First-principles data

Calculations on AlGaIn6N6As2 [Cm] with SCAN (remark: doubtful: it includes the strain energy of another functional's geometry) yield an energy of mixing from AlIn3N3As and GaIn3N3As in the Pm structure of -0.187 meV/atom.